With PBEsol, we obtain for F_i–Bi_Ge in Ge-I (experimental lattice constants, q = 0, C_3v point group) (remark: the cell may be too small; may depend on the cell's size and k-points) a bond length r(F–Ge) in the defect centre of 1.979 Å.